Computed values

When Pd at the Cu position in delafossite AlCuO2 [R-3m, No. 166] (1 of 16 replaced) is calculated with HSE06 hybrid DFT, the substitutional energy is 0.69 eV. When Nb substituting for V in ZrV2B2 [I4/mmm] (1 in 10) is calculated with optB88-vdW (remark: doubtful: it includes the strain energy of another functional's geometry), the substitutional energy is 0.61 eV. We ran rMS-RPBEl on Ag at the Pt position (next to 3 Al and 6 Hf) in AlPtHf [P-62m, No. 189] (1 of 9 replaced) (remark: doubtful: it includes the strain energy of another functional's geometry) and found that its substitutional energy is 2.47 eV. We ran GGA-PBEsol on Ge at the In position in InIr4Ti3 [P4/mmm, No. 123] (1 of 4 replaced) and found that its substitutional energy is -0.41 eV. We ran GGA-PBEsol on Ir at the Pt position in AlPt2 [Fm-3m, No. 225] (1 of 16 replaced) and found that its substitutional energy is 1.11 eV. We ran HSE06 hybrid DFT on F at the O position (3-fold site) in RhLi2K2O4 [C2/m, No. 12] (1 of 16 replaced) (remark: doubtful: it includes the strain energy of another functional's geometry) and found that its substitutional energy is -1.88 eV. We ran r2SCAN meta-GGA on Zr substituting for V (site 1 of 3) in NbVNi [Amm2] (1 in 12) and found that its substitutional energy is 1.60 eV. We ran MACE-MPA-0 (machine-learned potential) on Zn substituting for Ni in Sc3Ru2Ni [P4/mmm] (1 in 4) and found that its substitutional energy is 0.24 eV. We ran DFT-LDA on As at the Se position (site 2 of 3) in Pb6Se5Te [Pmmm, No. 47] (1 of 20 replaced) (remark: doubtful: it includes the strain energy of another functional's geometry) and found that its substitutional energy is 1.21 eV. We ran HSE06 hybrid DFT on Zn at the Al position (next to 8 Al and 4 Nb) in Al5NbTi2 [I4/mmm, No. 139] (1 of 25 replaced) (remark: doubtful: it includes the strain energy of another functional's geometry) and found that its substitutional energy is 0.09 eV. We ran GGA-PBEsol on B at the C position (site 4 of 5) in GeC [P3m1, No. 156] (1 of 15 replaced) and found that its substitutional energy is 0.74 eV. When Te substituting for Sb in Cs2TlSb [Imm2] (1 in 9) is calculated with PET-OMat-S (machine-learned potential), the substitutional energy is -1.14 eV. We ran r2SCAN+SOC on Ta at the Zr position in Zn3NiZr2 [P6_3/mmc, No. 194] (1 of 12 replaced) and found that its substitutional energy is 0.90 eV. When Cu at the Mg position in Zn2MgO3 [C222_1, No. 20] (1 of 8 replaced) is calculated with SevenNet-l3i5 (machine-learned potential), the substitutional energy is 4.87 eV. We ran BEEF-vdW on Pb at the In position (site 2 of 2) in ordered Sc4.5In1.5N [P-3m1, No. 164] (1 of 6 replaced) and found that its substitutional energy is 0.27 eV. We ran r2SCAN meta-GGA on Ge at the C position in rock-salt ZrC (1 of 16 replaced) and found that its substitutional energy is 2.74 eV.